Q: What does transition-state theory with Eckart tunneling on PBE0-D3(BJ)//ωB97X-D3(BJ) give for the gas-phase abstraction Si(CH3)3(N(CH3)2) + CF3 → Si(CH2)(CH3)2(N(CH3)2) + CHF3?
A: The log10 of the high-pressure-limit rate constant (cm³ molecule⁻¹ s⁻¹) at 100 °C is -16.7, the log10 of the high-pressure-limit rate constant (cm³ molecule⁻¹ s⁻¹) at 200 °C is -16.3, the log10 of the high-pressure-limit rate constant (cm³ molecule⁻¹ s⁻¹) at 300 °C is -16.0 and the log10 of the high-pressure-limit rate constant (cm³ molecule⁻¹ s⁻¹) at 400 °C is -15.7.

Task: estimate the transition-state theory with Eckart tunneling on r2SCAN-D4//ωB97X-D3(BJ) result for the gas-phase protolysis Ni(CH2CHCH2)Cp + HBr → NiCpBr + CH3CHCH2 (remark: the same calculation in ωB97M-V missed its lab check on rates; needs a change of spin, so may be far slower; another path, which needs no crossing of spins, may set the rate).
Answer: log10 of the HPL rate coefficient (cm³ molecule⁻¹ s⁻¹) on the triplet PES at 100 °C -23.3, log10 of the HPL rate coefficient (cm³ molecule⁻¹ s⁻¹) on the triplet PES at 200 °C -20.8, log10 of the HPL rate coefficient (cm³ molecule⁻¹ s⁻¹) on the triplet PES at 300 °C -19.2 and log10 of the HPL rate coefficient (cm³ molecule⁻¹ s⁻¹) on the triplet PES at 400 °C -18.0